First-principles data

We ran r2SCAN+rVV10 on the thallium bismuth tungsten oxide TlBiW2O8 (C2/c) and found that its modulus of rigidity (G) is 39 GPa and its elastic modulus (E) is 103 GPa.